Simulation summary

When a Ga atom (neighbours O at 1.83, 1.89 and 1.90 Å; H at 1.57 Å; nearest metal Ga at 3.12 Å; 1.57 Å from the defect) at interstitial H (charge -1; as H on metal; nearest metals Ga at 1.6 Å, Ga at 2.2 Å, Ga at 2.6 Å, In at 2.8 Å and Ga at 3.1 Å) in amorphous ternary oxide containing indium and gallium in a mole ratio of 1 to 2 is calculated with LAK ΔSCF on r2SCAN geometries (remark: not checked against measurements; a learned potential made the glass; usually not the lowest form at this charge; without the cell's charged background, about 0.2 eV higher per unit of positive charge), the core-level Ga 2p binding-energy shift (relative to its element's mean in the defect-free film) is -0.59 eV.

When MeCpH adsorbed on Ir(100) (MeCpH: 1-methylcyclopentadiene) is calculated with optB88-vdW//rev-vdW-DF2 (remark: the same calculation in rev-vdW-DF2 missed its lab check), the adsorption energy (negative if bound) is -2.96 eV and the formation energy (against CH4(g) and H2(g)) is 3.49 eV.

When the etch step (*N)2(*NH)SiH + H2O(g) → (*N)2SiH(OH)···*NH2 (H2O adding across the Si-N back bond (to *NH)) on β-Si₃N₄(0001) with 6.0 Si-H and 6.0 NH per nm² (1.50 nm² slab model) is calculated with rev-vdW-DF2//r2SCAN+rVV10 (remark: r2SCAN+rVV10 missed its lab check on barriers), the activation barrier (from the adsorbed state) is 1.48 eV, the transition-state energy (relative to the separated reactants) is 1.11 eV, the reverse barrier is 0.56 eV and the overall barrier (largest rise from any state to a later one) is 1.48 eV.

When an H atom (neighbours Ga at 1.61 Å (which has 3 O), Zn at 1.86 Å (3 O); nearest O at 2.65 and 2.72 Å) at an O vacancy holding one H (charge 0; as H on metal; the missing O was bonded to 2 Ga and 1 Zn; nearest metals Ga at 1.7 Å, Zn at 1.9 Å, Ga at 2.3 Å, Zn at 3.0 Å and In at 3.4 Å) in amorphous mixed oxide of indium, gallium and zinc in the atomic proportions 2:1:2 is calculated with r²SCAN (remark: a learned potential made the glass; it may ionize in a larger cell; this form is never the stable one in HSE06), the net s spin on the atom (in its PAW sphere) is 0.019 electrons.

When an O atom (bonded to 2 In and 1 Ga; 3.00 Å from the defect) at interstitial H (charge -1; as a hydroxyl; nearest metals In at 2.6 Å, Zn at 2.6 Å, In at 2.7 Å, Ga at 2.8 Å and Ga at 3.0 Å) in amorphous mixed oxide of indium, gallium and zinc in the atomic proportions 3:2:1 is calculated with r²SCAN (remark: such values missed their lab check; a learned potential made the glass; it may ionize in a larger cell; metals trap two of the electrons, and in HSE06 such forms are almost never as stable as charge +1; the sign means little, as η is near 1), the quadrupole coupling C_Q of ¹⁷O is 5.18 MHz and the field-gradient asymmetry η is 0.96.

When an O atom (bonded to 1 In, 1 Ga and 2 Zn; 2.73 Å from the defect) at an O vacancy (charge +2; the missing O was bonded to 1 In, 1 Ga and 2 Zn; nearest metals Zn at 2.1 Å, Zn at 2.3 Å, Ga at 2.3 Å, In at 2.6 Å and Ga at 2.9 Å) in amorphous mixed oxide of indium, gallium and zinc in the atomic proportions 1:1:4 is calculated with r²SCAN (remark: not checked against measurements; a learned potential made the glass; without the cell's charged background, about 0.2 eV higher per unit of positive charge; with the core hole its sign may differ), the initial-state O 1s binding-energy shift (relative to its element's mean in the defect-free film) is 0.69 eV and the initial-state O 1s binding-energy shift (relative to the same atom without the defect) is 0.26 eV.

When the aqueous cleavage of the Si-N bond of SiF3-NHSiH3 (a cluster model of silicon nitride) by HF2⁻ (4 further explicit waters, etchant at 1 mol/L, associative path) is calculated with PBE0-D3(BJ)/SMD//B3LYP-D4 (remark: this method missed its lab check), the Gibbs energy of the reactant complex relative to the separated reactants (25 °C) is 23.3 kJ/mol, the Gibbs energy of the first intermediate relative to the separated reactants (adduct, 25 °C) is -18.6 kJ/mol, the Gibbs energy of the second intermediate relative to the separated reactants (adduct, 25 °C) is -3.7 kJ/mol, the Gibbs energy of the third intermediate relative to the separated reactants (adduct, 25 °C) is -48.1 kJ/mol, the Gibbs energy of the fourth transition state relative to the separated reactants (Si-N breaks and H transfer, 25 °C) is -20.2 kJ/mol and the Gibbs energy of the product complex relative to the separated reactants (25 °C) is -59.1 kJ/mol.

We ran r2SCAN on HSE06 geometries on the H-Ga pair (Hᵢ–Ga_Al) in theta-alumina (C2/m) (net charge 0, electron spin 1/2, host Al site with 4 bonds to O averaging 1.77 Å, symmetry close to C1) (remark: this charge is never the stable one) and found that its net spin on all the Al atoms is 0.04 electrons, its net spin on all the Ga atoms is 0.03 electrons, its net spin on all the H atoms is 0.51 electrons and its net spin on all the O atoms is 0.42 electrons.

We ran r2SCAN on HSE06 geometries on a Pd substitutional on Zr (PdZr) in m-zirconia (charge -1, spin 1/2, about C1 symmetry, nucleus: O with 1 Pd at 1.97 Å and 2 Zr at 2.03 to 2.13 Å, 1.97 Å from the atom with the most spin) (remark: in a test radical the isotropic part was over 25% off the all-electron value) and found that its isotropic ¹⁷O hyperfine coupling a is -14.0 MHz and its axial ¹⁷O hyperfine coupling b (A∥ = a + 2b) is -3.21 MHz.

We ran r2SCAN + Landauer transport on Zn in the Σ11 (113) symmetric grain boundary with a [11̄0] tilt axis in bcc Mo (occupying Mo lattice sites, 3.04 solutes per nm²) (remark: this method missed its lab check on pure metals' clean boundaries; may not be converged) and found that its specific resistance added to the clean boundary's is 0.305 fΩ m², its specific resistance is 1.16 fΩ m², its mean electron reflection probability is 58.7 % and its Landauer conductance per area is 0.5047 ×10¹⁵ S/m².

We ran r2SCAN+rVV10 on a C atom (bonded to 3 H and C; one of 4 alike) of intact adsorbed SiH2(NEt2)2 on bare Ru(0001) (coverage 0.63 per nm²) (remark: at best metastable, as a reacted form is lower) and found that its shortest bond length C-H is 1.09 Å, its longest bond length C-H is 1.10 Å, its bond length C-C is 1.52 Å and its height above the adsorbate-free surface's top heavy atom is 3.2 Å.

We ran r²SCAN on Ru at the coincidence interface of Rh(111) with bcc Ta(110) (substituting on the most compressed Rh site, one solute atom per 0.75 nm², matched at 6:5 surface cells, rotated by 19.5°, Ta strained by -0.4% and -2.4%) (remark: not checked against measurements; an idealized interface, with no sites tried inside the Ta) and found that its segregation energy from a substitutional site in bulk Rh (negative if bound) is 0.06 eV.

We ran r²SCAN on an O atom (bonded to 3 Ga and 1 Zn; 3.07 Å from the defect) at an O vacancy holding one H (charge -1; as H on metal; the missing O was bonded to 2 Ga; nearest metals Ga at 1.9 Å, Ga at 2.3 Å, Zn at 2.6 Å, Ga at 2.9 Å and Zn at 3.0 Å) in amorphous mixed oxide of indium, gallium and zinc in the atomic proportions 1:4:1 (remark: not checked against measurements; a learned potential made the glass; metals trap two of the electrons, and in HSE06 such forms are almost never as stable as charge +1; without the cell's charged background, about 0.2 eV higher per unit of positive charge; with the core hole its sign may differ) and found that its initial-state O 1s binding-energy shift (relative to its element's mean in the defect-free film) is -0.03 eV and its initial-state O 1s binding-energy shift (relative to the same atom without the defect) is -0.34 eV.

We ran r2SCAN+rVV10 on a 4-atom Mg cluster on TiN(111) terminated by a complete NH layer at the positions of the next N layer (most stable horizontal arrangement) (remark: an idealized termination) and found that its shortest Mg-Mg distance within the cluster is 2.97 Å, its shortest distance to a surface N atom is 2.08 Å, its net Hirshfeld spin moment on the cluster is 0.6 μB and its adhesion energy against the free cluster frozen in this shape (positive if bound) is 5.84 eV.

When a surface Pt atom (bonded to 9 Pt, and to C and Mo of the adsorbate; 0.1 Å above the adsorbate-free surface's top heavy atom; one of 2 alike) beside reacted Mo(CO)6 (split into C5MoO5 (on Pt) and CO (on Pt)) on bare Pt(111) slab (surface coverage 0.94 nm⁻²) is calculated with r2SCAN+rVV10 (remark: other products may be lower), the shortest bond length Pt-Pt is 2.69 Å, the longest bond length Pt-Pt is 2.99 Å, the bond length Pt-C (to the adsorbate) is 2.35 Å and the bond length Pt-Mo (to the adsorbate) is 2.63 Å.

We ran HSE06 on r2SCAN+rVV10 geometries on antipolar orthorhombic (Pbca) ZrO2 with Si on 6.25% of the cation sites and Sn on 6.25% of the cation sites (stress-free, one quasi-random Zr28Si2Sn2O64 cell) (remark: not checked against measurements) and found that its calculated band gap (counting any defect levels) is 5.06 eV.

When Au on Bi's site in Aurivillius-phase SrBi2Ta2O9 (Cmc21) is calculated with HSE06 (remark: spin-orbit coupling matters here, and is left out; less sure for a partly filled d or f shell; the carriers may be the host's own; a charge may not be stable; the host's gap is unsure), the transition level above valence band (+4/+3) is 0.44 eV, the transition level below conduction band (+4/+3) is 3.32 eV, the transition level above valence band (+3/+2) is 0.95 eV, the transition level below conduction band (+3/+2) is 2.80 eV, the transition level above valence band (+2/0) is 0.97 eV and the transition level below conduction band (+2/0) is 2.79 eV.

When B on N's site in BN (F-43m) (charge +1, spin 1/2, about Cs symmetry, nucleus: B with 3 N at 1.52 to 1.58 Å and 1 B at 1.61 Å, 1.61 Å from the atom with the most spin, mean of 2 alike) is calculated with r2SCAN on HSE06 geometries (remark: the ground state is unsure), the quadrupole coupling eQVzz/h of ¹¹B is -1.60 MHz and the net spin on the atom (in its Voronoi cell) is 0.041 electrons.

When O_i in a-InGaZnO₄ (averaged over sites, EF = CBM, ½O₂ reference) is calculated with HSE06 (relaxed in HSE06) (remark: a learned potential made the glass; not checked against measurements, and a related check on crystals missed), the formation energy (charge -1) is 0.30 eV.

When H interstitial in amorphous In-W-O (In:W = 14:1) is calculated with HSE06 (remark: a learned potential made the glass; not checked against measurements; the RPA puts such levels lower in energy; single trapped electrons weren't searched, and may be lower in hybrids), the standard deviation over samples of the transition level (+1/-1, between each charge's most stable site, counting only the hydride at -1) is 0.17 eV.

When gaseous TeCl(OSiMe3) (name: chloro(trimethylsiloxo)tellurium) is calculated with ωB97X-D3(BJ), the zero-point energy is 3.189 eV.

We ran optB88-vdW//rev-vdW-DF2 on Co(iPr-amd)2 adsorbed on Co/Si-terminated CoSi(100) precovered with 3.8 I per nm² (1.56 nm² cell, iPr-amd: N,N'-diisopropylacetamidinate) (remark: the same calculation in rev-vdW-DF2 missed its lab check on clean surfaces; close to its periodic image, so may depend on the cell's size; the search may have missed a lower arrangement of the layer; the clean surface was searched harder than the layer; it binds differently on the clean surface) and found that its change in adsorption energy from the clean surface (positive if weaker) is 2.03 eV.

When an O vacancy near the interface of orthorhombic HfO2(100) on amorphous Al2O3 (5.9 Å into the orthorhombic HfO2 from interface 1, at a site bonded to 3 Hf) is calculated with HSE06 (remark: one site in one model; this method missed its lab check), the effective correlation energy U (charge 0) is 1.16 eV and the effective correlation energy U (charge -1) is -0.17 eV.

When the dissociation of adsorbed CH₃CH₂CH₂CH₂ into adsorbed CH₃CH₂CH₂CH and H on Rh(100) is calculated with RPBE//rev-vdW-DF2 (remark: not checked against measurements), the reaction energy (each species adsorbed separately) is -0.19 eV.